single W atom adsorbed on clean InP(110)
functional: r2SCAN+rVV10
remark: the adatom is metastable, as it's lower once it enters or rearranges the surface; it lies within the top layers, so is no ordinary adatom
adatom–P bond length (shortest) at the most stable site: 2.29 angstrom
adatom height at the lowest-energy site, relative to the outermost atom of the clean surface: -0.51 angstrom
Bader charge at the most stable site: 0.73 e
adatom local spin magnetic moment, magnitude, by Hirshfeld analysis at the energetically most favourable site: 1.06 μB